DFT results

According to RPBE+D4, diffusion of the Al vacancy along the coincidence interface of Al3Sc(111) with two sheets of graphene (matched at 3:16 surface cells, rotated by 30°, graphene strained by 1.8% and 1.8%) (remark: the same calculation in r2SCAN missed its lab check; an idealized interface) has a migration energy along [10-1] of 1.30 eV, a migration energy along [-12-1] of 1.30 eV, a lowest activation energy for migration along the boundary minus that in the bulk of 0.29 eV and a migration barrier in the easiest direction minus the bulk's, plus the segregation energy of -0.19 eV.

According to DD-PBE0, the N_O defect in melt-quenched amorphous InGaZnO4 (quench rate: 270 K/ps) (at an O site originally bonded to Zn at 2.00 Å, Zn at 2.00 Å, In at 2.09 Å, Ga at 2.26 Å) (remark: a learned potential made the glass; not checked against measurements, and a related check on crystals missed; a single hole may be bound too weakly; one site in one model) has a (0/1-) charge transition level below the CBM of 0.83 eV and a (0/1-) charge transition level above the VBM of 2.42 eV.